Calculated properties

* amorphous multicomponent oxide with In, Ga and Zn cations in a mole ratio of 1:2:1, In atom (neighbours O at 2.10, 2.16, 2.16, 2.16, 2.27 and 2.28 Å; nearest metal Ga at 3.26 Å; 5.2 Å from the defect) at an O vacancy (charge +1; the missing O was bonded to 1 In and 2 Ga; nearest metals Ga at 1.7 Å, In at 2.0 Å, Ga at 2.4 Å, Zn at 2.7 Å and Ga at 3.6 Å): r²SCAN (remark: a learned potential made the glass; this form is never the stable one in HSE06) atomic s spin population ρ_s in the PAW sphere 0.002 electrons, spin-up minus spin-down p occupancy of the atom's PAW sphere 0.002 electrons, net spin of d character in the atom's projector augmented-wave sphere 0.001 electrons
* electron-impact fragmentation of MoSCl₃ gas into the cation MoCl₃⁺ and the atomic anion S⁻: B2GP-PLYP-D3(BJ)//ωB97X-D3(BJ) (remark: not checked against measurements) thermodynamic threshold energy at 0 K 11.27 eV
* amorphous InGaZnO4 with 6.9 OH per nm², O atom (in C2H6GaO; bonded to H and Ga, and to Ga of the surface) of the adsorbed product of the step O-GaEt2* + H2O → O-GaEt(OH)* + C2H6 (earlier: GaEt3 binds at O-H and loses Et as C2H6), coverage 0.86 per nm²: HSE06 ΔSCF on r2SCAN+rVV10 geometries (remark: its lab check passed, but had no case like this; one small patch, and a learned potential made the glass; the surface is metastable, as it has a lower form; the product may have lower forms) binding energy E_b of the oxygen 1s level with respect to the vacuum level of the surface without adsorbates (calibrated to one measured line) 537.70 eV, XPS chemical shift of O 1s from the substrate component 3.16 eV
* α-cristobalite SiO₂(101) at a hydroxyl coverage of 4.9 nm⁻² (one OH per silanol Si), reaction O-H* + TiBr4 → O-TiBr3* + HBr (first ligand exchange), 1.63 nm² supercell: transition-state theory on HSE06-D3(BJ)//r2SCAN+rVV10 (remark: r2SCAN+rVV10 missed its lab check on barriers) log10 of the rate constant (s⁻¹) for reaction from the adsorbed state at 300 °C 7.2, log10 of the rate constant (s⁻¹) for reaction from the adsorbed state at 400 °C 7.9
* vapor-phase elimination of atomic Cl from Te(CF₃)Cl to give Te(CF₃): PBE0-D3(BJ)//ωB97X-D3(BJ) (remark: not checked against measurements) 0 K bond dissociation energy 2.59 eV
* OH-terminated amorphous HfO₂ (6.7 OH nm⁻²), reaction AlMe2(OiPr) → AlMe(OiPr)* + Me* (AlMe2(OiPr) = isopropoxodimethylaluminium), 1.19 nm² supercell: r2SCAN+rVV10 (remark: one patch of a glass that a learned potential made) d_TS(Al–O) of the bond formed in the reaction 1.83 Å, d_TS(C–Hf) of the bond formed in the reaction 2.37 Å, d_TS(Al–C) of the bond cleaved in the reaction 2.62 Å, minimum possible magnitude of the transition state's imaginary frequency 114 cm-1
* amorphous multicomponent oxide with In, Ga and Zn cations in a mole ratio of 1:1:4, Zn atom (neighbours O at 1.91, 2.05, 2.05 and 2.07 Å; nearest metal Ga at 2.68 Å; 2.16 Å from the defect) at an O vacancy (charge +2; the missing O was bonded to 4 Zn; nearest metals Zn at 2.0 Å, Zn at 2.1 Å, Zn at 2.2 Å, Zn at 2.8 Å and Zn at 3.3 Å): r²SCAN (remark: such values missed their lab check; a learned potential made the glass) ⁶⁷Zn quadrupole coupling constant (C_Q) 19.0 MHz, quadrupolar asymmetry 0.85
* S-for-Ni substitution at the Σ7 [-111] (321) symmetrical tilt GB of NiAl (CsCl prototype), solute coverage 1.09 atoms/nm²: PBEsol + Landauer transport (remark: the same calculation in r2SCAN missed its lab check on pure metals' clean boundaries; may not be converged) RA_doped − RA_clean 0.233 fΩ m², area-specific resistance 0.943 fΩ m², mean electron reflection probability 49.7 %, areal Landauer conductance 0.5271 ×10¹⁵ S/m²
* isolated neutral Ca–Ti atom pair, different orbitals for different spins, lowest state found: scalar-relativistic r2SCAN twice the total spin projection (2S_z) at 0.2 Å 0.00, twice the total spin projection (2S_z) at 0.25 Å 2, twice the total spin projection (2S_z) at 0.3 Å 2, twice the total spin projection (2S_z) at 0.35 Å 2, twice the total spin projection (2S_z) at 0.4 Å 0.00, twice the total spin projection (2S_z) at 0.45 Å 0.00
* bare (111) face of copper, reaction [C4H10N]* + HfCl4 → Cl* + [C4H10N]HfCl3 at a full inhibitor layer of butylamine (bound by BuNH2 → C4H10N* + ½ H2; 6.1 per nm²), less one molecule per cell,, 1.48 nm² supercell, gas pressure 10 Pa: transition-state theory on r2SCAN+rVV10 (remark: not checked against measurements; from a constrained structure, not a true saddle; the top may be a constrained point on the way into the layer; with estimated vibrations) Arrhenius activation energy referenced to the adsorbed state at 250 °C 0.54 eV, log10(A / s⁻¹) for the reaction from the adsorbed state at 250 °C 12.7, log10 of the rate constant from the adsorbed state in s⁻¹ at 250 °C 7.6, log k_b (base 10, backward reaction, s⁻¹) at 250 °C 1.9, log10 of the fraction of impinging molecules that react at 250 °C -5.6
* intermetallic ScAg₄ (space group I4/m, tetragonal), r2SCAN-optimized geometry: PBEsol ballistic conductance per unit area across the (001) plane 0.446 ×10¹⁵ S/m², ballistic conductance per unit area across the (100) plane 0.430 ×10¹⁵ S/m², ballistic conductance per unit area across the (110) plane 0.454 ×10¹⁵ S/m², ballistic conductance per unit area across the (101) plane 0.471 ×10¹⁵ S/m², ballistic conductance per unit area across the (111) plane 0.484 ×10¹⁵ S/m²
* Si–Ge bond cleavage in SiH(GeH₃)₂-GeH₃ (a cluster model of SiGe) by OH⁻ in aqueous solution, 3 extra explicit H2O, [etchant] = 1 M, associative pathway: ωB97M-V/SMD//B3LYP-D4 (remark: this method missed its lab check; ωB97M-V's barriers for Ge and SiGe are far above those from measured etch rates) overall free-energy barrier ΔG‡ (25 °C, largest climb from the reactants or any earlier minimum) 54.6 kJ/mol, log₁₀(k_TST/s⁻¹) per bond (25 °C, [etchant] = 1 M) 3.2, per-bond log_10(k_TST/L mol⁻¹ s⁻¹) at 25 °C in the dilute limit 3.2
* amorphous In-Ga-Zn oxide (In:Ga:Zn = 5:1:3), O atom (bonded to 3 In and 1 Zn; to 3 In without the defect; 3.58 Å from the defect) at interstitial H (charge -1; as H on metal; nearest metals Zn at 1.7 Å, In at 1.9 Å, In at 2.9 Å, Zn at 3.1 Å and In at 3.5 Å): r²SCAN (remark: not checked against measurements; a learned potential made the glass; usually not the lowest form at this charge; includes a lasting rearrangement of the glass; without the cell's charged background, about 0.2 eV higher per unit of positive charge; with the core hole its sign may differ) O 1s binding energy shift in the initial-state approximation, relative to the O mean in the pristine film -0.11 eV, initial-state contribution to the O 1s binding energy shift, referenced to the same atom with no defect present 0.14 eV
* calcium-doped wurtzite ZnO (8.33% of cation sites), (0001) film, +3% epitaxial strain, one Zn₄₄Ca₄O₄₈ SQS supercell: r²SCAN (remark: not checked against measurements) open-circuit LA velocity along c, v_L^D 5.79 km s⁻¹
* Hf₂Si (hafnium silicide) (space group I4/mcm, tetragonal), interstitial C atom: PBEsol + defect scattering theory (remark: not checked against measurements) isotropic average of the dilute-limit defect resistivity per at.% 43.5 μΩ cm per at.%
* the reaction SiH4* → SiH3* + H* on Co/Si-terminated CoSi(100) precovered with 20.5 Co per nm², 1.17 nm² cell: RPBE//rev-vdW-DF2 (remark: it may split as it lands; the barrier may be too low, as DFT didn't follow the whole path) intrinsic activation energy of the surface step, from the adsorbed reactant 0.00 eV
* fluorinated β-Ga2O3(010), with 11.6 F per nm², ligand transfer F* + SiCl4 → Cl* + SiFCl3, which hands Cl to a top Ga atom (originally bonded to 3 F and 2 O; already with 2 Cl in place of as many F), 1.37 nm² cell: HSE06-D3(BJ)//r2SCAN+rVV10 (remark: not checked against measurements; other bonds change too; the surface is metastable, as it has a lower form) E_rxn, isolated reactants to isolated products -0.47 eV, energy of reaction from the isolated reactants to the adsorbed products, without desorption -0.91 eV, desorption energy (E_des) of the gas-phase product 0.43 eV
* splitting of surface-bound BOC(CH₃)(CHC(CH₃)(O)) into surface-bound acac and one B adatom on the (211) face of Rh, acac: acetylacetonate: optB88-vdW//rev-vdW-DF2 (remark: the same calculation in rev-vdW-DF2 missed its lab check) intrinsic activation energy of the surface step, from the adsorbed reactant 1.23 eV
* gas-phase dissociative electron attachment e⁻ + LaEtCl2 → LaCl2 + C2H5⁻: B2GP-PLYP-D3(BJ)//ωB97X-D3(BJ) (remark: not checked against measurements) thermodynamic threshold energy at 0 K 2.99 eV
* Si-I, interstitial Ge atom, lowest-energy configuration for each charge state: HSE06 (2+/0) charge transition level above the VBM 0.60 eV, linear pressure coefficient of ε(+2/0) − E_VBM -4 meV/GPa, pressure dependence of the (+2/0) level depth below E_C, d(E_C − E_T)/dP -14 meV/GPa
* cubic Y₂O₃, Pb at the Y position, site 8a, first coordination shell 6 × O, average site–O distance 2.28 Å: DD-RSH-CAM (remark: spin-orbit coupling matters here, and is left out; the host's gap may be too wide; this method missed its lab check) (1+/1−) charge transition level above the VBM 3.70 eV, (1+/1−) charge transition level below the CBM 3.38 eV
* one Na atom on a free-standing h-BN sheet, one layer thick, with a 21.8° grain boundary built from 5-7 dislocation cores with N-N bonds, adsorption from the upper side, 96 sheet atoms per supercell: HSE06+rVV10 on r2SCAN+rVV10 geometries (remark: the cell has a second, opposite boundary) HOMO level, with the atom-side vacuum level as zero -3.24 eV, lowest unoccupied molecular orbital (LUMO) energy with respect to the vacuum on the atom's side of the sheet -1.95 eV
* InF₃(01-12) slab, reaction InH* + F* + SiH4(g) → InH2* + SiH3F(g) at a top In atom (originally bonded to 6 F), 1.17 nm² surface cell: HSE06-D3(BJ)//r2SCAN+rVV10 (remark: not checked against measurements; a state may be metastable) reaction energy ΔE for taking up the ligand -0.33 eV
* benzene adsorbed on amorphous Al2O3 with 7.2 OH per nm², undissociated, 0.90 molecules/nm²: r2SCAN+rVV10 (remark: one small patch, and a learned potential made the glass; the surface is metastable, as it has a lower form) substrate deformation energy E_def,sub 0.03 eV, energy cost of distorting the adsorbate from its free geometry to its adsorbed geometry 0.00 eV, adsorbate-surface interaction energy relative to the deformed fragments -0.71 eV, ΔE_c,nl on adsorption (nonlocal dispersion term) -0.32 eV